Simulation summary

When gersdorffite (nickel sulfarsenide) (space group P213) (no spin) is calculated with r2SCAN, the density ρ is 6.02 g/cm^3, the cohesive energy is 3.87 eV atom⁻¹ and the density of states at the Fermi energy is 0.544 per eV per atom. Experiment gives NiAsS (gersdorffite, P213) a density of 5.9 g/cm³ (average for mineral). When NbV2 (space group Fd-3m) is calculated with r2SCAN, the density ρ is 7.15 g/cm^3, the E_compound − E_competing phases is 14 meV atom⁻¹, the cohesive energy is 5.31 eV atom⁻¹ and the density of states at the Fermi energy is 1.80 per eV per atom. When copper cobaltite (space group I41/amd) is calculated with r2SCAN, the density ρ is 6.35 g/cm^3, the E_compound − E_competing phases is -24 meV atom⁻¹ and the cohesive energy is 4.72 eV atom⁻¹. We ran r2SCAN on BaBiO2Cl (space group Cmcm) and found that its density ρ is 6.22 g/cm^3, its E_compound − E_competing phases is -58 meV atom⁻¹ and its cohesive energy is 4.50 eV atom⁻¹. When ThAl (space group Pnma) is calculated with r2SCAN, the density ρ is 7.95 g/cm^3, the E_compound − E_competing phases is 22 meV atom⁻¹, the cohesive energy is 5.12 eV atom⁻¹ and the density of states at the Fermi energy is 0.84 per eV per atom. As measured, ThAl (C2221) has a density of 8.1 g/cm³. We ran r2SCAN+U+rVV10 on Mn2(SeO3)(SeO4) (space group R3) and found that its density ρ is 4.00 g/cm^3. We ran r2SCAN on NaCuMn3Se4 (space group Cm) and found that its density ρ is 4.36 g/cm^3, its E_compound − E_competing phases is 18 meV atom⁻¹ and its cohesive energy is 3.63 eV atom⁻¹. When FrCsSe2 (space group Imm2) is calculated with r2SCAN, the density ρ is 4.24 g/cm^3 and the E_compound − E_competing phases is 2 meV atom⁻¹. When Zr5Os3 (space group P63/mcm) is calculated with r2SCAN, the density ρ is 11.06 g/cm^3, the E_compound − E_competing phases is 74 meV atom⁻¹, the cohesive energy is 7.00 eV atom⁻¹ and the density of states at the Fermi energy is 0.87 per eV per atom. When KMn3AsSe2 (space group Immm) is calculated with r2SCAN+rVV10, the density ρ is 4.11 g/cm^3, the E_compound − E_competing phases is 29 meV atom⁻¹ and the cohesive energy is 3.70 eV atom⁻¹. When Pd13Ga5 (space group C2/m) is calculated with PBE, the density ρ is 10.59 g/cm^3, the E_compound − E_competing phases is -2 meV atom⁻¹, the cohesive energy is 3.95 eV atom⁻¹ and the density of states at the Fermi energy is 0.26 per eV per atom. When YNi3Sn2 (space group P6/mmm) is calculated with r2SCAN, the density ρ is 8.04 g/cm^3, the E_compound − E_competing phases is 122 meV atom⁻¹, the cohesive energy is 4.42 eV atom⁻¹ and the density of states at the Fermi energy is 0.75 per eV per atom.